{"compound": "Mo3TaS8", "space_group": "P-6m2, #187", "method": "r2SCAN", "remark": "doubtful", "DOS within ~0.4 eV of EF [states/eV per atom]": 0.167}